MnPS$_{3}$, free-standing 2D crystal, in-plane ε$_{xx}$ = ε$_{yy}$ = +0.75% | PBE | avg. NN distance r$_{NN}$ 2.170 Å | thickness between the outermost atoms 3.232 Å | shortest S nearest-neighbour distance 2.056 Å | d$_{max}$ from S to its first coordination shell 2.056 Å
ScGaO3 (space group R32) | PBE | lowest optical-branch frequency at the BZ center (negative for an imaginary mode) 158.6 cm⁻¹ | average electronic part of the relative permittivity 4.662 | mean long-wavelength refractive index 2.159 | linear birefringence (e-ray index minus o-ray index) -0.074